DFT results

Within PBEsol, Nb1 Si1 Y1 (space group P4/nmm, #129) is found to have a lowest optical phonon at the zone centre (negative if imaginary) of 126.5 cm⁻¹.
Within PBEsol, AgFeSb (space group P4/nmm) is found to have a lowest optical phonon at the zone centre (negative if imaginary) of 69.54 cm⁻¹.
Mn1 Ni5 (space group Cmmm, #65) (+1.12% shear strain between [100] and [010]) was studied in r²SCAN, where its lowest optical phonon at the zone centre (negative if imaginary) equals 188.6 cm⁻¹.
Within MACE-MPA-0 (machine-learned potential), C4 Nb1 V3 (space group Pmmm, #47) is found to have a lowest optical phonon at the zone centre (negative if imaginary) of 140.1 cm⁻¹.
Within r²SCAN, Ag3 Al2 Ga1 Li3 Sc3 (space group Imm2, #44) (-0.5% biaxial strain in the (001) plane) is found to have a lowest optical phonon at the zone centre (negative if imaginary) of 74.75 cm⁻¹.
Ge1 Sc2 Se1 (space group P6₃/mmc, #194) was studied in PBEsol, where its lowest optical phonon at the zone centre (negative if imaginary) equals 82.76 cm⁻¹.
S3 Zr1 (space group P2₁/m, #11) was studied in LDA, where its lowest optical phonon at the zone centre (negative if imaginary) equals 76.08 cm⁻¹.
α-CdP₂ (-2.4% biaxial strain in the (001) plane) was studied in r²SCAN, where its lowest optical phonon at the zone centre (negative if imaginary) equals 56.61 cm⁻¹.